DFT results

Rb6HgS4 (space group P63mc) | r2SCAN+rVV10 | rms displacement of Rb along c at 298 K 0.172 Å | root-mean-square displacement of rubidium perpendicular to the c axis at 298 K 0.157 Å | rms displacement of Hg along c at 298 K 0.150 Å | root-mean-square displacement of mercury perpendicular to the c axis at 298 K 0.131 Å | rms displacement of S along c at 298 K 0.150 Å | root-mean-square displacement of sulfur perpendicular to the c axis at 298 K 0.138 Å
monoclinic CoGe | DFT (r2SCAN) | √⟨u_a²⟩ of Co at 298 K 0.069 Å | r.m.s. amplitude of vibration of cobalt parallel to the b axis at 298 K 0.071 Å | rms displacement of Co along c at 298 K 0.066 Å | √⟨u_a²⟩ of Ge at 298 K 0.077 Å | r.m.s. amplitude of vibration of germanium parallel to the b axis at 298 K 0.073 Å | rms displacement of Ge along c at 298 K 0.073 Å
Dy2CuB8O16 (space group P21/c) | DFT (r2SCAN) | √⟨u_a²⟩ of B at 298 K 0.063 Å | r.m.s. amplitude of vibration of boron parallel to the b axis at 298 K 0.068 Å | rms displacement of B along c at 298 K 0.080 Å | √⟨u_a²⟩ of O at 298 K 0.075 Å | r.m.s. amplitude of vibration of oxygen parallel to the b axis at 298 K 0.082 Å | rms displacement of O along c at 298 K 0.100 Å
Sm(OH)2Cl (space group Pnma) | DFT (r2SCAN) | √⟨u_a²⟩ of H at 298 K 0.130 Å | r.m.s. amplitude of vibration of hydrogen parallel to the b axis at 298 K 0.188 Å | rms displacement of H along c at 298 K 0.171 Å | √⟨u_a²⟩ of Cl at 298 K 0.109 Å | r.m.s. amplitude of vibration of chlorine parallel to the b axis at 298 K 0.104 Å | rms displacement of Cl along c at 298 K 0.128 Å
Ag2GaAlO4 (space group I-4) | DFT (r2SCAN) | rms displacement of O along c at 298 K 0.114 Å | root-mean-square displacement of oxygen perpendicular to the c axis at 298 K 0.101 Å
CrB2 (space group P63/mmc) | DFT (r2SCAN) | rms displacement of Cr along c at 298 K 0.042 Å | root-mean-square displacement of chromium perpendicular to the c axis at 298 K 0.047 Å | rms displacement of B along c at 298 K 0.062 Å | root-mean-square displacement of boron perpendicular to the c axis at 298 K 0.056 Å
RbPSeS2 (space group Immm) | r2SCAN+rVV10 | √⟨u_a²⟩ of Rb at 298 K 0.177 Å | r.m.s. amplitude of vibration of rubidium parallel to the b axis at 298 K 0.175 Å | rms displacement of Rb along c at 298 K 0.186 Å | √⟨u_a²⟩ of P at 298 K 0.139 Å | r.m.s. amplitude of vibration of phosphorus parallel to the b axis at 298 K 0.157 Å | rms displacement of P along c at 298 K 0.127 Å
Zn2SiO5 (space group Imm2) | DFT (r2SCAN) | √⟨u_a²⟩ of Zn at 298 K 0.091 Å | r.m.s. amplitude of vibration of zinc parallel to the b axis at 298 K 0.090 Å | rms displacement of Zn along c at 298 K 0.092 Å | √⟨u_a²⟩ of Si at 298 K 0.080 Å | r.m.s. amplitude of vibration of silicon parallel to the b axis at 298 K 0.074 Å | rms displacement of Si along c at 298 K 0.075 Å
γ0-Li2MgSiO4 | DFT (r2SCAN) | √⟨u_a²⟩ of Li at 298 K 0.112 Å | r.m.s. amplitude of vibration of lithium parallel to the b axis at 298 K 0.102 Å | rms displacement of Li along c at 298 K 0.107 Å | √⟨u_a²⟩ of Mg at 298 K 0.087 Å | r.m.s. amplitude of vibration of magnesium parallel to the b axis at 298 K 0.074 Å | rms displacement of Mg along c at 298 K 0.085 Å
AgHg2PO4 (space group Pbam) | DFT (r2SCAN) | √⟨u_a²⟩ of P at 298 K 0.094 Å | r.m.s. amplitude of vibration of phosphorus parallel to the b axis at 298 K 0.086 Å | rms displacement of P along c at 298 K 0.077 Å | √⟨u_a²⟩ of O at 298 K 0.128 Å | r.m.s. amplitude of vibration of oxygen parallel to the b axis at 298 K 0.116 Å | rms displacement of O along c at 298 K 0.099 Å
ZnIn2SnAs4 (space group I-42m) | r2SCAN+rVV10 | rms displacement of As along c at 298 K 0.099 Å | root-mean-square displacement of arsenic perpendicular to the c axis at 298 K 0.099 Å
VP2O7 (space group Fdd2) | r2SCAN+U | √⟨u_a²⟩ of O at 298 K 0.111 Å | r.m.s. amplitude of vibration of oxygen parallel to the b axis at 298 K 0.112 Å | rms displacement of O along c at 298 K 0.117 Å
Sr3Fe2O4Cl2 (space group I4/mmm) | r2SCAN+U | rms displacement of Sr along c at 298 K 0.090 Å | root-mean-square displacement of strontium perpendicular to the c axis at 298 K 0.083 Å | rms displacement of Fe along c at 298 K 0.087 Å | root-mean-square displacement of iron perpendicular to the c axis at 298 K 0.067 Å | rms displacement of O along c at 298 K 0.116 Å | root-mean-square displacement of oxygen perpendicular to the c axis at 298 K 0.078 Å
chalcopyrite CuAlTe2 | r2SCAN+rVV10 | rms displacement of Cu along c at 298 K 0.125 Å | root-mean-square displacement of copper perpendicular to the c axis at 298 K 0.127 Å | rms displacement of Al along c at 298 K 0.104 Å | root-mean-square displacement of aluminum perpendicular to the c axis at 298 K 0.106 Å | rms displacement of Te along c at 298 K 0.101 Å | root-mean-square displacement of tellurium perpendicular to the c axis at 298 K 0.100 Å
EuGa2Si2O8 (space group P-3) | DFT (r2SCAN) | rms displacement of O along c at 298 K 0.099 Å | root-mean-square displacement of oxygen perpendicular to the c axis at 298 K 0.107 Å
Fr2CaH4 (space group I4/mmm) | DFT (r2SCAN) | rms displacement of Fr along c at 298 K 0.155 Å | root-mean-square displacement of francium perpendicular to the c axis at 298 K 0.156 Å | rms displacement of Ca along c at 298 K 0.133 Å | root-mean-square displacement of calcium perpendicular to the c axis at 298 K 0.120 Å | rms displacement of H along c at 298 K 0.202 Å | root-mean-square displacement of hydrogen perpendicular to the c axis at 298 K 0.203 Å
Mn2TaS6 (space group C2/m) | r2SCAN+rVV10 | √⟨u_a²⟩ of Mn at 298 K 0.109 Å | r.m.s. amplitude of vibration of manganese parallel to the b axis at 298 K 0.088 Å | rms displacement of Mn along c at 298 K 0.129 Å | √⟨u_a²⟩ of Ta at 298 K 0.117 Å | r.m.s. amplitude of vibration of tantalum parallel to the b axis at 298 K 0.098 Å | rms displacement of Ta along c at 298 K 0.150 Å
perite (PbBiO2Cl) | DFT (r2SCAN) | √⟨u_a²⟩ of Pb at 298 K 0.100 Å | r.m.s. amplitude of vibration of lead parallel to the b axis at 298 K 0.099 Å | rms displacement of Pb along c at 298 K 0.100 Å | √⟨u_a²⟩ of Bi at 298 K 0.095 Å | r.m.s. amplitude of vibration of bismuth parallel to the b axis at 298 K 0.092 Å | rms displacement of Bi along c at 298 K 0.088 Å
α-Hf2O(PO4)2 | DFT (r2SCAN) | √⟨u_a²⟩ of Hf at 298 K 0.062 Å | r.m.s. amplitude of vibration of hafnium parallel to the b axis at 298 K 0.061 Å | rms displacement of Hf along c at 298 K 0.067 Å | √⟨u_a²⟩ of P at 298 K 0.069 Å | r.m.s. amplitude of vibration of phosphorus parallel to the b axis at 298 K 0.061 Å | rms displacement of P along c at 298 K 0.067 Å
Nb2RuPtSn2 (space group I-42d) | DFT (r2SCAN) | rms displacement of Sn along c at 298 K 0.066 Å | root-mean-square displacement of tin perpendicular to the c axis at 298 K 0.066 Å
Ba3MnHf2O9 (space group P-3m1) | r2SCAN+U | rms displacement of O along c at 298 K 0.077 Å | root-mean-square displacement of oxygen perpendicular to the c axis at 298 K 0.077 Å
SrAl2(P2O7)2 (space group P-1) | DFT (r2SCAN) | √⟨u_a²⟩ of P at 298 K 0.061 Å | r.m.s. amplitude of vibration of phosphorus parallel to the b axis at 298 K 0.061 Å | rms displacement of P along c at 298 K 0.064 Å | √⟨u_a²⟩ of O at 298 K 0.084 Å | r.m.s. amplitude of vibration of oxygen parallel to the b axis at 298 K 0.084 Å | rms displacement of O along c at 298 K 0.083 Å
FeMo3S4 (space group P-1) | DFT (r2SCAN) | √⟨u_a²⟩ of Fe at 298 K 0.149 Å | r.m.s. amplitude of vibration of iron parallel to the b axis at 298 K 0.096 Å | rms displacement of Fe along c at 298 K 0.102 Å | √⟨u_a²⟩ of Mo at 298 K 0.060 Å | r.m.s. amplitude of vibration of molybdenum parallel to the b axis at 298 K 0.060 Å | rms displacement of Mo along c at 298 K 0.060 Å
YAg3Te3 (space group R-3) | r2SCAN+rVV10 | rms displacement of Ag along c at 298 K 0.154 Å | root-mean-square displacement of silver perpendicular to the c axis at 298 K 0.178 Å | rms displacement of Y along c at 298 K 0.134 Å | root-mean-square displacement of yttrium perpendicular to the c axis at 298 K 0.122 Å | rms displacement of Te along c at 298 K 0.125 Å | root-mean-square displacement of tellurium perpendicular to the c axis at 298 K 0.123 Å
Na3VF6 (space group P21/c) | r2SCAN+U | √⟨u_a²⟩ of Na at 298 K 0.126 Å | r.m.s. amplitude of vibration of sodium parallel to the b axis at 298 K 0.114 Å | rms displacement of Na along c at 298 K 0.143 Å | √⟨u_a²⟩ of V at 298 K 0.088 Å | r.m.s. amplitude of vibration of vanadium parallel to the b axis at 298 K 0.083 Å | rms displacement of V along c at 298 K 0.091 Å
BaV3O8 (space group P21/m) | r2SCAN+U | √⟨u_a²⟩ of Ba at 298 K 0.117 Å | r.m.s. amplitude of vibration of barium parallel to the b axis at 298 K 0.121 Å | rms displacement of Ba along c at 298 K 0.116 Å | √⟨u_a²⟩ of V at 298 K 0.073 Å | r.m.s. amplitude of vibration of vanadium parallel to the b axis at 298 K 0.074 Å | rms displacement of V along c at 298 K 0.087 Å
InTeI (space group P21/c) | r2SCAN+rVV10 | √⟨u_a²⟩ of I at 298 K 0.193 Å | r.m.s. amplitude of vibration of iodine parallel to the b axis at 298 K 0.180 Å | rms displacement of I along c at 298 K 0.209 Å
Ba2CuTeO6 (space group P-1) | DFT (r2SCAN) | √⟨u_a²⟩ of Te at 298 K 0.062 Å | r.m.s. amplitude of vibration of tellurium parallel to the b axis at 298 K 0.063 Å | rms displacement of Te along c at 298 K 0.060 Å | √⟨u_a²⟩ of O at 298 K 0.097 Å | r.m.s. amplitude of vibration of oxygen parallel to the b axis at 298 K 0.106 Å | rms displacement of O along c at 298 K 0.099 Å
Cu6GeMoS8 (space group P63mc) | DFT (r2SCAN) | rms displacement of Cu along c at 298 K 0.111 Å | root-mean-square displacement of copper perpendicular to the c axis at 298 K 0.115 Å | rms displacement of Ge along c at 298 K 0.081 Å | root-mean-square displacement of germanium perpendicular to the c axis at 298 K 0.085 Å | rms displacement of Mo along c at 298 K 0.078 Å | root-mean-square displacement of molybdenum perpendicular to the c axis at 298 K 0.082 Å
BiMgIrO6 (space group P-31c) | DFT (r2SCAN) | rms displacement of O along c at 298 K 0.083 Å | root-mean-square displacement of oxygen perpendicular to the c axis at 298 K 0.079 Å
CuAuS (space group Cmcm) | DFT (r2SCAN) | √⟨u_a²⟩ of S at 298 K 0.136 Å | r.m.s. amplitude of vibration of sulfur parallel to the b axis at 298 K 0.178 Å | rms displacement of S along c at 298 K 0.165 Å
Sr4SnTe5 (space group I4) | r2SCAN+rVV10 | rms displacement of Sr along c at 298 K 0.113 Å | root-mean-square displacement of strontium perpendicular to the c axis at 298 K 0.114 Å | rms displacement of Sn along c at 298 K 0.133 Å | root-mean-square displacement of tin perpendicular to the c axis at 298 K 0.139 Å | rms displacement of Te along c at 298 K 0.114 Å | root-mean-square displacement of tellurium perpendicular to the c axis at 298 K 0.111 Å